First-principles data

BaPbTi2O6 (space group P4mm) by WC → calculated lowest direct band-gap energy E_dir 2.251 eV
wurtzite MgTe (space group P6_3mc) by WC → calculated lowest direct band-gap energy E_dir 2.378 eV [measured: band gap = 3.49 eV (β, wurtzite, direct)]
ordered Ge0.25Si0.75O2 (space group Cmmm), +1% equibiaxial strain in (001) by WC → calculated lowest direct band-gap energy E_dir 3.729 eV
ordered ZnS0.5Te0.5 (space group P3m1) by HSE06 hybrid DFT → calculated lowest direct band-gap energy E_dir 1.279 eV